BaMgS2O8 (space group No. 148), neutral V_Mg, 48-atom cell, chemical potentials of the pure elements by r2SCAN -> defect formation energy 11.35 eV